First-principles data

* Na3CdF6 (R3): SevenNet-l3i5 (machine-learned potential) (remark: without LO-TO splitting) maximum zone-center phonon frequency (no LO-TO splitting) 329 1/cm
* Be3ZnSeTe3 (Pm): BEEF-vdW hole eff. mass (directional harmonic avg.) 0.293 m₀
* MoNi5 (Cmmm), at a pressure of 8 GPa: GGA-PBEsol atomic volume 10.8 Å³/atom
* ScTaB4 (P6/mmm), on the lattice of ScVB4: GGA-PBEsol N(E) within ~0.2 eV of EF 0.140 states/eV per atom, ħω_p (directional average) 4.522 eV, unscreened plasma energy in the basal plane 4.886 eV, orientationally averaged ρλ figure of merit 18.57 10⁻¹⁶ Ω m², ρλ perpendicular to the c-axis 15.49 10⁻¹⁶ Ω m², ρλ along the c-axis 30.76 10⁻¹⁶ Ω m²